Calculated properties

Q: What does RPBE give for cubic strontium fluoride?
A: The bulk modulus is 55 GPa.
In experiments on it, the bulk modulus is 69.1 GPa (isothermal, piston-cylinder compression).